Calculated properties

[r²SCAN+D3(BJ)] Ca₂CdO₃(001) surface (Immm), film thickness 20.0 Å: ionization potential = 3.49 eV
[HISS] WMoAl₂N₄(112̄0) surface (P3m1), film thickness 6.0 Å: ionization potential = 4.38 eV
[MS0] InGa₃Te₂Se₂ (Cm), 2D sheet, N = 2 layers (remark: doubtful): ionization potential = 5.41 eV
[GGA-PBEsol] TlAlPo₂(101) surface (I4/mcm), film thickness 5.4 Å: ionization potential = 4.68 eV
[HISS] K3VO4 (I-42m), (100) surface, 13.9 Å film: ionization potential = 6.37 eV
[GGA-PBEsol] GaAlN₂(010) surface (Cm), film thickness 7.9 Å: ionization potential = 5.79 eV
[mBEEF] Ag2ZnSiS4 (Pmn21), (110) surface, 10.0 Å film: ionization potential = 5.93 eV
[HSE] In₃SeF₇, substitutional O impurity at the F site (site 1 of 3) in a sheet, 1 of 21 replaced (remark: doubtful): ionization potential = 7.78 eV
[rVV10] HfSn₂S₆ (P3̄1m), 2D sheet, 1L: ionization potential = 6.99 eV
[GGA-PBEsol] Y₂HfO₅(001) surface (Cmcm), film thickness 5.4 Å: ionization potential = 4.03 eV
[GGA-PBEsol] CaO2 (C2/c), (010) surface, 3.5 Å film: ionization potential = 5.22 eV
[GGA-PBEsol] CsRbH₂Cl₄(100) surface (I422), film thickness 14.3 Å: ionization potential = 7.08 eV
[r²SCAN+D3(BJ)] AlNbO₄(110) surface (I4₁md), film thickness 9.1 Å: ionization potential = 8.07 eV
[r²SCAN+D3(BJ)-ATM] Rb₂PdF₆(111) surface (Fm3̄m), film thickness 4.9 Å: ionization potential = 7.26 eV
[HSE] Rb₂AgBiCl₆(100) surface (I4/m), film thickness 14.6 Å: ionization potential = 6.68 eV
[N12-SX] GeS2 (Fdd2), (100) surface, 9.2 Å film: ionization potential = 6.12 eV
[r²SCAN] TlInF3 (C2/m), (110) surface, 16.7 Å film: ionization potential = 5.92 eV
[r²SCAN+rVV10] rhombohedral Bi₂Te₃, 2D sheet, N = 2 layers: ionization potential = 5.29 eV; vs experiment: Bi2Te3 (R-3m): ionisation energy 5.3 eV (photoemission threshold)
[HSE] PbSnO₃(112̄0) surface (R3̄), film thickness 5.5 Å: ionization potential = 6.90 eV
[GGA-PBEsol] AgHS(110) surface (Ama2), film thickness 8.6 Å: ionization potential = 5.32 eV
[r²SCAN+D3(BJ)-ATM] MoSSe, substitutional Sb impurity at the Se site in a sheet, 1 of 12 replaced (remark: doubtful): ionization potential = 5.64 eV
[HSE12s] B₂S₂O₉, neutral O vacancy defect (site 5 of 5) in a sheet, cell size N_atoms = 52 (remark: doubtful): ionization potential = 10.19 eV
[HSE] IrSiTe(010) surface (P2₁/c), film thickness 9.4 Å: ionization potential = 5.16 eV
[rVV10] MgTeMoO₆ (P2₁2₁2), 2D sheet, 1L: ionization potential = 8.13 eV